Computed values

WC run on ScHfAg (space group Pnma), (001) surface, 12.1 Å film finished: N(E) within ~0.2 eV of EF = 1.720 states/eV per atom